Simulation summary

* MoTiGe$_2$Si$_2$ [C2]: DFT (PBE) average distance from the Mo site to its 10 nearest neighbors 2.728 Å
* Ni$_2$MoTiSi$_4$ [P2/m]: DFT (PBE) average distance from the Mo site to its 10 nearest neighbors 2.656 Å